Calculated properties

With LAK, we obtain for HfZrRu2Sb2 (hafnium zirconium ruthenium antimonide) in No. 115 a V/N of 21.6 Å³ per atom.
Calculations on CsHF2 in R-3m with r2SCAN (remark: doubtful) yield a directionally averaged hole effective mass (harmonic mean) of 3.926 m0.
With HSEsol+SOC, we obtain for Hf2ZrRh intermetallic in No. 123 (-1.6% axial strain in the [110] direction) a calculated band-gap energy of 0.00 eV.
With SevenNet-0 (machine-learned potential), we obtain for CsCuAlF6 (cesium copper aluminum fluoride) in No. 5 (remark: without LO-TO splitting) a top zone-centre optical mode of 558 cm^-1.
With r2SCAN+D3(BJ), we obtain for STe5Zn6 in No. 8 a V/N of 26.8 Å³ per atom.
Calculations on IrRh2Pt in I4/mmm with AM05 yield an electronic density of states near the Fermi level (within about 0.2 eV) of 1.152 states/eV per atom and a Fermi-surface average of v_F of 4.575 10⁵ m/s.
With PET-OMat-S (machine-learned potential), we obtain for LiIrBi2O6 (lithium iridium bismuth oxide) in No. 146 ((11-20) in-plane biaxial strain of -3.6%) (remark: without LO-TO splitting) a top zone-centre optical mode of 622 cm^-1.
With PBEsol, we obtain for AlBInP3 in No. 31 a V/N of 18.4 Å³ per atom.
Calculations on lead(II) telluride in No. 194 (-1.6% axial strain in the [11-20] direction) with r2SCAN yield a total energy per atom referenced to zero strain of 1.108 meV/atom and a σ_uniaxial (tensile > 0) of -0.627 GPa.
Calculations on Ba2SrMgS4 in Cmmm with r2SCAN+rVV10 (remark: doubtful: it includes the strain energy of another functional's geometry) yield a formation energy per atom of -2.11 eV/atom.
Calculations on Re2S5TeW in No. 8 with HSE06+D3(BJ) (remark: doubtful) yield a calculated minimum direct band gap of 0.886 eV.
With SevenNet-l3i5+D3(BJ) (machine-learned potential), we obtain for K4InI3Br2 in C2/m (+1% uniaxial strain along [010]) a V/N of 40.0 Å³ per atom.